Calculated properties

Formula	Symmetry	Theory	Calculated direct band gap [eV]
GeSi₅	#119	GW (G0W0 from PBE)	1.116